Simulation summary

Ba8RhPdAg2 in P2/m; r2SCAN meta-GGA; resistivity–mean free path product along the worst axis 64.0 ×10⁻¹⁶ Ω m²
CaV2O6 in C2/m; r2SCAN meta-GGA; elastic modulus c44 62.6 GPa; elastic modulus c55 35.8 GPa; elastic modulus c66 20.7 GPa; elastic modulus c15 -22.1 GPa; elastic modulus c25 -1.0 GPa; elastic modulus c35 -24.1 GPa
Fr2MoI6 in Fm-3m; r²SCAN+U+rVV10; maximum spin moment within an atomic sphere 2.51 μB
Hf2Pd9Ga in P4/mmm; r2SCAN meta-GGA; incompressibility 186 GPa
CrNiPt2 in P4/mmm; r2SCAN meta-GGA; net magnetic moment μ 0.97 Bohr magnetons per atom
Sc3As2S in Immm; r2SCAN meta-GGA; incompressibility 95 GPa
Ni2Pd8Cu in C2/m; r2SCAN meta-GGA; shortest Ni–Pd bond length 2.60 Å; shortest Pd–Cu bond length 2.66 Å; shortest Pd–Pd bond length 2.68 Å
Zr3AuC in Cmcm; r2SCAN meta-GGA; spectral reflectance R(λ) at 450 nm 37 %; spectral reflectance R(λ) at 550 nm 51 %; spectral reflectance R(λ) at 633 nm 55 %; spectral reflectance R(λ) at 650 nm 55 %
Mg4In2Sn3 in P-1; r2SCAN meta-GGA; volume per atom 23.7 Å³/atom
Au2Ga3Al in P-4m2; r2SCAN meta-GGA; lightness in the CIE L*a*b* color space 78; CIE a* 2; CIELAB b* -10; CIE 1976 a,b chroma 10
La2Pd6SbP in Pmmn; r2SCAN meta-GGA; volume per atom 20.7 Å³/atom
Y6BiAs3S2 in C2/m; r2SCAN meta-GGA; shortest Y–As bond length 2.81 Å; shortest Y–S bond length 2.84 Å; shortest Y–Bi bond length 3.02 Å
Y6HfS8 in Fm-3m; r2SCAN meta-GGA; rigidity modulus 52.8 GPa; E-modulus 132 GPa; Poisson ratio (ν) 0.25; volumetric mass density 4.90 g/cm3; bulk modulus 88.9 GPa; universal anisotropy factor A_U 1.3
Sc12RuAl3 in P4/mmm; r2SCAN meta-GGA; mean Bader charge on scandium atoms 0.89 e; mean Bader charge on ruthenium atoms -3.23 e; mean Bader charge on aluminum atoms -2.30 e
C26H28CoF2N4O10 in P-1; r²SCAN+rVV10; main component V_zz of the EFG tensor at Co -13.2 ×10²¹ V/m²; Co-site field-gradient asymmetry parameter 0.40; abs(C_Q) for Co 134 MHz; highest ν_NQR(Co) 28.3 MHz; main component V_zz of the EFG tensor at F 27.4 ×10²¹ V/m²; F-site field-gradient asymmetry parameter 0.20
In3GaBi4 in P-43m; r²SCAN+rVV10; ΔE_f 0.06 eV/atom
MgFeGa in P4/nmm; r2SCAN meta-GGA; real part of the relative permittivity at 633 nm -4.7; optical dielectric constant (imaginary part, 633 nm) 16
RaAlSi4O3N5 in Cmc21; r2SCAN meta-GGA; 2p orbital population per N atom (occupied states) 4.6; N 2p-band center vs. VBM (occupied states) -3.73 eV
Mg3Bi in P63/mmc; r2SCAN meta-GGA; spectral reflectance R(λ) at 450 nm 69 %; spectral reflectance R(λ) at 550 nm 68 %; spectral reflectance R(λ) at 633 nm 66 %; spectral reflectance R(λ) at 650 nm 69 %
ZnTe6O13 in R-3; r2SCAN meta-GGA; linear pressure coefficient of E_g 22.3 meV/GPa; calculated volume deformation potential of the band gap a_V -1.08 eV; calculated volume deformation potential of the minimum direct band gap 0.13 eV; bulk modulus 48.4 GPa
Sr2Rh2Cu in Immm; r2SCAN meta-GGA; net magnetic moment μ 0.00 Bohr magnetons per atom
ScZr2Au in P4mm; r2SCAN meta-GGA; μ_Sc 0.24 μB
Bi(TeO3)F in P21/m; r²SCAN shifted to the HSE06 gap; refractive index along the a axis at 589 nm 1.85; n(589 nm, E ⊥ ab) 2.02; refractive index for 589 nm light polarised parallel to the b-axis 2.04
Ba2Au6InGe in C2/m; r2SCAN meta-GGA; interband imaginary permittivity ε″ at 0.5 eV 74; interband imaginary permittivity ε″ at 0.75 eV 51; interband imaginary permittivity ε″ at 1 eV 40; interband imaginary permittivity ε″ at 1.25 eV 30; interband imaginary permittivity ε″ at 1.5 eV 21; interband imaginary permittivity ε″ at 2 eV 13